Simulation summary

Formula & Space group & Case & Method & Remark & Result \\
\hline
monoclinic HfO2 & - & Zr dopant on a Hf site (Zr_Hf), charge -1, spin 1/2, about C1 symmetry, nucleus: Hf with 7 O at 2.04 to 2.26 Å, 3.41 Å from the atom with the most spin & PBEsol on HSE06 geometries & hardly checked against measurements for such a metal; the orbital term is left out, and may be large; the isotropic part lacks core polarization & isotropic hyperfine coupling constant of ¹⁷⁷Hf 8.31 MHz; axial part (A∥ − A_iso)/2 of the ¹⁷⁷Hf hyperfine tensor 0.29 MHz \\
alpha-Al2O3 & R-3c & interstitial W, charge +1, spin 1/2, about Ci symmetry, nucleus: Al with 6 O at 1.83 to 1.98 Å, 3.68 Å from the atom with the most spin, mean of 2 alike & r2SCAN on HSE06 geometries & - & net unpaired spin inside the atomic Voronoi polyhedron 0.002 electrons \\
an O vacancy in a stack of amorphous HfO2 between TiN(001) electrodes & - & 4.3 Å from the electrode's outer plane at interface 2, in the amorphous HfO2, at a site bonded to 3 Hf, 8.6×10¹³ per cm² & LAK & one site in one model; only its sign was checked against measurements & Δφ_bn (positive if EWF rises) -0.01 eV \\
oxygen vacancy near the a-La2O3/a-SiO2 interface & - & 1.8 Å into the amorphous La2O3 from interface 1, total charge 0, reaction: the O vacancy + H2 → 2 H on its cations & HISS & one path at one site in one model; the products have a lower arrangement; not checked against measurements & formation energy of the final state from the neutral site and gas-phase H2 -2.33 eV \\
cyclo[CH2CH2CH2CH2CH2] adsorbed on Si-terminated C49-TiSi2(021) (axes a < c < b) & - & - & detailed balance with unit sticking on r2SCAN+rVV10//rev-vdW-DF2 & the same calculation in rev-vdW-DF2 missed its lab check on binding energies & log₁₀ of the desorption rate coefficient in s⁻¹ at 200 °C 12.0; log₁₀ of the desorption rate coefficient in s⁻¹ at 300 °C 12.5; log₁₀ of the desorption rate coefficient in s⁻¹ at 400 °C 12.9 \\
dissociative attachment process e + HOCO → O⁻ + C(OH) in the gas phase & - & parent molecule: hydroxyformyl radical & ωB97M-V//ωB97X-D3(BJ) & not checked against measurements & thermodynamic threshold (T = 0 K) 5.09 eV \\
the reaction C2H2* → CHC* + H* on Al-terminated θ-CuAl2(001) precovered with 13.7 O per nm² & - & 1.46 nm² cell & rev-vdW-DF2 & this method missed its lab check on clean surfaces' barriers; the surface itself rearranges; the layer rearranges into a lower form than its reference; the layer has a lower arrangement that the search missed; counts from the reactant's rearranged layer; may include a further rebuilding of the surface & activation energy of the reverse reaction from the separately adsorbed products 2.11 eV \\
beta-Si3N4 & P6_3/m & pair made of a B dopant on a Si site and a Hf dopant on a Si site (B_Si–Hf_Si), charge 0, C1 but nearly Cs symmetry, local vibrational mode: the highest of 3, mostly of atoms other than the defect's B, in a phonon gap & HSE06 at r2SCAN's lattice & its lab check passed, but had no case like this & harmonic frequency ω 827 cm⁻¹ \\
AlIr & Pm-3m & one Cl atom captured by the Al monovacancy, Cl next to 8 Ir and 6 Al & DFT-r2SCAN & the real crystal is probably full of vacancies, unlike this ideal one & Cl vibrational energy ħω (lowest of three modes, frozen host lattice) 26 meV; energy quantum of the second-highest of the three localised chlorine vibrations with the host held fixed 26 meV; vibrational quantum hν of Cl in a rigid host (stiffest of three modes) 26 meV \\
bare Cu(110) & - & etch step SF6(g) → 2 F (each on 2 Cu) + SF4 (on 1 Cu), where the SF4 is held only through its F, with no bond from its S to the surface (SF6 breaking its S-F bond), 1.08 nm² cell & rev-vdW-DF2//r2SCAN+rVV10 & not checked against measurements & E_ads before reaction (negative = bound) -0.17 eV; E(product) − E(separated reactants) -2.96 eV \\
one Zn atom on free-standing graphene with a single C vacancy & - & where it lands, in a periodic sheet of 71 atoms & r2SCAN+rVV10 & - & adatom-side work function 4.25 eV \\
clean Ru(0001) & - & O atom (bonded to C, and to Ru of the surface) of intact adsorbed EtCOOH, coverage 0.99 per nm² & r2SCAN ΔSCF on r2SCAN+rVV10 geometries & its lab check passed, but had no case like this & O 1s core-level binding energy (CLBE, Fermi-level reference, aligned to one measured peak) 532.29 eV \\
C dangling bond (backed by three C, a C on a Si site of the top layer) with N in place of the C near the interface of SiO2 on the polar faces of 4H-SiC (model 4) & - & 1.1 Å into the 4H-SiC from interface 1, the Si face, (0001), of 4H-SiC against SiO2 & DFT-HSE06 & one site in one model & total spin magnetic moment (q = 0) 0.00 Bohr magnetons; length of the shortest bond formed by the N atom, with C, charge state 0 1.565 Å; IAO-based partial atomic charge on N at total charge 0 -0.25 e \\
methyl-terminated amorphous SiO2 with residual OH (2.8 Si-CH3 and 1.4 OH per nm²), a model of SiOCH & - & reaction HexSH → C6H13S* + H* (by S-H scission, opening one of the surface's Si-O bonds; HexSH = hexanethiol), 1.45 nm² cell & optB88-vdW//r2SCAN+rVV10 & not checked against measurements; one patch of a glass that a learned potential made; the slab may have a lower form & ΔE_r for forming the adsorbed products from the non-interacting reactants 0.66 eV \\
GaInZnO4 & R3m & Fe dopant on a Zn site (Fe_Zn), ordered model, charge +2, 4 unpaired electrons, no free-carrier scattering, 1e20 defects/cm³, averaged over directions & HSE06 (partly with r2SCAN force constants) + T-matrix and Boltzmann transport & the same calculation in r2SCAN missed its lab check on dopants that give free carriers; the defect's scattering is probably a little low; leaves out scattering by the defect's spin or reorientation; the real, disordered material conducts heat much less well; probably a little high, from the phonon mesh & κ_L reduction at 300 K 18 %; defect contribution to the thermal resistivity at 300 K 8.9 m K/kW \\
two-atom system of uncharged Mg and Al in free space & - & lowest electronic state found, spin-unrestricted & scalar-relativistic r2SCAN & - & number of unpaired electrons (n_α − n_β) at r = 0.8 Å 3; number of unpaired electrons (n_α − n_β) at r = 0.9 Å 3; number of unpaired electrons (n_α − n_β) at r = 1 Å 3; number of unpaired electrons (n_α − n_β) at r = 1.1 Å 3; number of unpaired electrons (n_α − n_β) at r = 1.2 Å 3; number of unpaired electrons (n_α − n_β) at r = 1.3 Å 3 \\